Computed values

With r2SCAN+rVV10, we obtain for WCl5 on Ge(100)-(2×1) with each dimer atom capped by a single H (coverage 0.78 per nm², intact) a shortest W(adsorbate)-H(surface) bond length of 1.90 Å and a largest change in W–Cl bond distance upon adsorption of 0.051 Å.